Calculated properties

*IrCl(CO)₃ → *IrCl(CO)₂ + *CO on IrAl(110) (Al/Ir-terminated, Ir precoverage 15.6 nm⁻²) (surface cell area 1.02 nm²) was studied in harmonic transition-state theory on r²SCAN+rVV10//rev-vdW-DF2 (remark: the same calculation in rev-vdW-DF2 missed its lab check on clean surfaces' barriers; the barrier may be far too high, as the path may not begin at the reactant's lowest pose; may be too fast, as any rise to the separated fragments isn't counted), where its common logarithm of the reaction probability per molecule striking the surface from the gas at 300 °C equals 0.0. Within PBEsol on HSE06 geometries, Ca_Al in α-alumina [R3̄c, rhombohedral] (charge +2, spin 3/2, about C3 symmetry, nucleus: Al with 6 O at 1.80 to 2.04 Å, 2.0 Å from the atom with the most spin, mean of 3 alike) (remark: the ground state is unsure; the isotropic part lacks core polarization) is found to have a ²⁷Al Fermi contact coupling A_iso of -4.37 MHz and a ²⁷Al dipolar hyperfine coupling b (A∥ = a_iso + 2b) of -0.22 MHz. Within rev-vdW-DF2//r²SCAN+rVV10, the reaction Si-H* + Al(OMe)3 → Si-Al(OMe)2* + MeOH (ligand exchange on a hydrogen-ended surface) on H-saturated Si(100)-2×1 (two H per dimer, one on each Si) (1.18 nm² supercell) (remark: not checked against measurements) is found to have a ΔE‡ relative to the adsorbed reactants of 0.84 eV, a relative energy of the TS (separated reactants = 0) of 0.25 eV, a reverse barrier height measured from the adsorbed product state of 0.82 eV and an overall barrier for reaction and desorption, taken as the largest uphill energy difference from any earlier to any later state of 1.13 eV. The band of the Ga-O stretch of O bonded to Ga, In and Zn (mixed with the Zn-O stretch of O bonded to two Ga and two Zn; one mode per cell) at the reacting site after the step O-H* + ZnEt2 → O-ZnEt* + C2H6 on amorphous InGaZnO₄ surface with 6.9 OH groups per nm² (cell area 1.2 nm²) was studied in r²SCAN+rVV10 (remark: one small patch, and a learned potential made the glass; the product may have lower forms), where its average length of the stretching bonds equals 1.901 Å. An ordered monolayer of the sulfonic acid C10H5F17O3S (R-SO3H → RSO3* + H*, R = 1H,1H,2H,2H-perfluorodecyl, H* on a surface anion) on bare rutile SnO2(110) (1.86 molecules per nm², 2 per cell) was studied in rev-vdW-DF2 (remark: this kind of calculation missed its lab check; sensitive to the slab's thickness; such changes were mostly too negative), where its ΔWF upon coating (vacuum-level offset, band bending not included) equals -0.76 eV. Within optB86b-vdW on r²SCAN geometries, La on Si's site in CoSi2 [Fm-3m] (rich limits set by the pure elements or spontaneous vacancies, ignoring other compounds) (remark: not checked against measurements) is found to have a heat of solution of bulk lanthanum at the Co-rich limit of 2.26 eV and a heat of solution of bulk lanthanum at the Si-rich limit of 2.93 eV. The band of the umbrella of CH3 bonded to N (2 modes per cell) at the reacting site before the step (O)2Hf(NEtMe)2* + H2O → (O)2Hf(NEtMe)(OH)* + HNEtMe (earlier: Hf(NEtMe)4 binds at O-H and loses NEtMe as HNEtMe, then the grafted group loses NEtMe as HNEtMe to another O-H) on amorphous SiO2 with 4.1 OH per nm² (1.5 nm² cell) was studied in DFT-PBEsol (remark: not checked against measurements; one small patch, and a learned potential made the glass), where its out-of-plane IR intensity per cell equals 0.6 km/mol. A surface O atom (bonded to H and 3 La; donating an H bond to Cl; 0.4 Å above the adsorbate-free surface's top heavy atom) beside reacted HCl (split into Cl (on La) and H (on O)) on pristine hexagonal La₂O₃(0001) (adsorbate coverage of 0.83 per nm²) was studied in HSE06 ΔSCF on r²SCAN+rVV10 geometries (remark: its lab check passed, but had no case like this; other products may be lower; a little less sure, as it converged slowly), where its O 1s BE (vs. E_vac of the adsorbate-free surface, one-point calibration to experiment) equals 535.70 eV. Within HSE06-D3(BJ)//r²SCAN+rVV10, the etch step (*Ge)2(*GeH)Ge• + CH3Cl(g) → (*Ge)2(*GeH)GeCl + CH3(g) (the dangling bond taking Cl from CH3Cl) on germanium (100) surface in the 2×1 reconstruction with one hydrogen atom at each end of every dimer (1.28 nm² surface cell) (remark: its k-points omit Γ, so the gap may be too wide) is found to have a vacuum-referenced energy of the slab's lowest unoccupied state after reaction and desorption of any volatile product of -3.67 eV. Zr on Ga's site next to a vacancy of Ga in β-Ga2O3 [C2/m] (on the Ga site with 4 O neighbours at a mean 1.84 Å and the Ga site with 4 O neighbours at a mean 1.84 Å, net spin 1 μB at charge -1 and 0 μB at charge -2, in a metastable form at charge -1) was studied in DFT (r2SCAN) (remark: it has rearranged away from the named sites; one charge is never the lowest (negative U); such values missed their lab check), where its energy of the effective phonon mode at charge -1, 1D configuration coordinate for the -1/-2 transition equals 28 meV, its reorganisation energy λ for q = -2, starting at the q = -1 equilibrium geometry equals 1.11 eV, its Huang–Rhys factor in charge state -2, starting from the geometry of charge state -1 equals 27, its energy of the effective phonon mode at charge -2, 1D configuration coordinate for the -1/-2 transition equals 36 meV and its PL FWHM (0 K, electron capture, initial charge -1) equals 0.56 eV. Within DFT (r2SCAN), Re on Al's site in GaAl7N8 [Cm] (an ordered alloy, on the 4b site with 4 N neighbours at a mean 1.89 Å) is found to have a closest rhenium–nitrogen distance, charge state +4 of 1.82 Å, a Δr(Re) from the lattice site, q = +4 of 0.04 Å, a closest rhenium–nitrogen distance, charge state +3 of 1.87 Å, a Δr(Re) from the lattice site, q = +3 of 0.06 Å, a closest rhenium–nitrogen distance, charge state +2 of 1.92 Å and a Δr(Re) from the lattice site, q = +2 of 0.08 Å. Within optB86b-vdW on r²SCAN geometries, dissolved Rh in trigonal diniobium nitride [P3̄1m, trigonal] (Δμi ≤ 0 and vacancy E_f ≥ 0 as the only bounds on the rich limits, no limits from other compounds) (remark: not checked against measurements; a lower, disordered structure isn't counted; this route is in doubt) is found to have an equilibrium interstitial diffusion activation energy Q in the Nb-rich limit, measured from its lowest-energy site of 3.66 eV and an equilibrium interstitial diffusion activation energy Q in the N-rich limit, measured from its lowest-energy site of 5.24 eV. Within ωB97M-V//ωB97X-D3(BJ), the gas-phase dissociation VPhCl3⁻ → VPhCl2 + Cl⁻ (remark: not checked against measurements) is found to have a ΔE_diss(0 K) of 3.32 eV. Within a mean-field microkinetic model on rev-vdW-DF2 (worse than guessing on published processes), thermal ALD of ZrAl₃ on Al-terminated D0_23-ZrAl₃(110) using ZrF₄ and Al(C₂H₅)₃ dosed in that order (doses: 10 Pa for 2 s then 100 Pa for 10 s, with 5 s purges) (remark: this model missed its lab check; the cycles deposit an excess of the co-reactant's metal, off the film's composition, with solid C favoured; the amount may depend on the film's assumed reach; the co-reactant alone keeps depositing its own metal) is found to have a net Al deposition per ALD cycle at 400 °C of 610 atoms/nm² and a net Zr deposition per ALD cycle at 400 °C of 3.9 atoms/nm². Within DFT-PBEsol, a single In atom adsorbed at an A-type, square-microfaceted step of Al(111) (remark: the same calculation in r2SCAN+rVV10 missed its lab check on metal adatoms) is found to have an energy change on adsorbing a free atom at the step's foot (negative if bound) of -3.029 eV. An O atom (bonded to 1 In and 2 Ga; 2.83 Å from the defect) at interstitial H (charge -1; as a hydroxyl; nearest metals Ga at 2.4 Å, Ga at 2.5 Å, In at 2.6 Å, Ga at 2.8 Å and In at 3.2 Å) in a-In–Ga–Zn–O with cation ratio In:Ga:Zn = 2:3:1 was studied in DFT (r2SCAN) (remark: not checked against measurements; a learned potential made the glass; the structure isn't a minimum in HSE06; metals trap two of the electrons, and in HSE06 such forms are almost never as stable as charge +1; without the cell's charged background, about 0.2 eV higher per unit of positive charge; with the core hole its sign may differ), where its O 1s binding energy shift without final-state effects, relative to the O average in the defect-free film equals 0.09 eV and its defect-induced initial-state shift in the O 1s binding energy of the same atom equals -0.48 eV. A recoiling Al atom in AlSb [F-43m] (bonded to 4 Sb, 144-atom cell at 0 K, kicked along [0.34 0.92 -1], 49° from pointing at a bonded neighbour, on a line that passes 1.1 Å from the Al atom 4.2 Å ahead, one trajectory after a recoil of 7.57 eV) was studied in r²SCAN molecular dynamics, where its E_kin of the PKA at 35.84 fs equals 4.03 eV, its E_kin of the PKA at 54.35 fs equals 2.40 eV, its E_kin of the PKA at 83.2 fs equals 0.56 eV, its E_kin of the PKA at 122.16 fs equals 0.12 eV, its E_kin of the PKA at 180.6 fs equals 0.22 eV and its E_kin of the PKA at 273.12 fs equals 0.09 eV. Within harmonic transition-state theory on optB88-vdW//rev-vdW-DF2, the reaction HI* → H* + I* on Rh(111) precovered with 1.9 acac per nm² (1.57 nm² cell, acac: acetylacetonate) (remark: the same calculation in rev-vdW-DF2 missed its lab check on clean surfaces' barriers; the saddle is mainly another motion than the bond's breaking) is found to have a log10 k_fwd (s⁻¹) at 200 °C of 12.4, a log10 k_fwd (s⁻¹) at 300 °C of 12.5, a log10 k_fwd (s⁻¹) at 400 °C of 12.5 and a log10 kb (s⁻¹ per site, unit coverages) at 300 °C of -3.1. a silicon vacancy with 3 added hydrogen atoms near the interface of HfO₂ on silicon(001) (3.1 Å deep in Si, interface 1, top HfO₂/Si(001) interface) was studied in DFT (r2SCAN) (remark: one site in one model; includes a wider rearrangement of the stack; its rebonding leaves an atom further out short of a bond; not checked against measurements), where its passivation energy relative to H₂ molecules (negative if exothermic) with the Fermi level at Si midgap equals -1.63 eV. a Mn monomer on Ir(110) was studied in transition-state theory on PBEsol (remark: the same calculation in r2SCAN+rVV10 missed its lab check on barriers), where its single-path hopping rate in the most favorable direction at 25 °C equals 2700 s⁻¹, its single-path hopping rate in the most favorable direction at 100 °C equals 170000 s⁻¹, its single-path hopping rate in the most favorable direction at 250 °C equals 2e+07 s⁻¹ and its single-path hopping rate in the most favorable direction at 400 °C equals 2.8e+08 s⁻¹. Within r²SCAN+rVV10, the reaction NMe2* → NMe* + CH3* (ligand's decomposition on a metal; following HNMe2 → NMe2* + H) on adsorbate-free Cu(111) (0.88 nm² surface cell) is found to have a zero-point energy correction to the activation energy of -0.08 eV and a zero-point vibrational energy (ZPVE) correction to the reaction energy of -0.12 eV. Within DD-PBE0 on HSE06 geometries, the S_O–Si_Hf center in baddeleyite-type hafnium oxide (charge -1, spin 1/2, on the O site with 4 Hf at a mean 2.20 Å, about C1 symmetry, nucleus: Hf with 6 O at 2.03 to 2.21 Å and 1 S at 2.50 Å, 4.33 Å from the atom with the most spin) (remark: this charge is never the stable one) is found to have a spin-up minus spin-down electron count in the atom's Voronoi cell of 0.056 electrons. A Zn atom (bonded to 4 O; 3.81 Å from the defect) at an O vacancy (charge 0; the missing O was bonded to 3 In and 1 Zn; nearest metals Zn at 1.5 Å, In at 2.1 Å, In at 2.1 Å, In at 2.6 Å and In at 3.5 Å) in a-In–Ga–Zn–O with cation ratio In:Ga:Zn = 2:1:1 was studied in DFT (r2SCAN) (remark: not checked against measurements; a learned potential made the glass; it may ionize in a larger cell; with the core hole its sign may differ), where its Zn 1s binding energy shift without final-state effects, relative to the Zn average in the defect-free film equals -0.44 eV and its defect-induced initial-state shift in the Zn 1s binding energy of the same atom equals -0.03 eV. Within DD-RSH-CAM, Cu_In in cubic ordered In₀.₂₅Al₀.₇₅P [P4̄3m, cubic] (alloy with an ordered atomic arrangement) (remark: this method missed its lab check on levels) is found to have a 300 K emission peak width (FWHM) for capture of a VBM hole by the -2 charge state of 0.24 eV.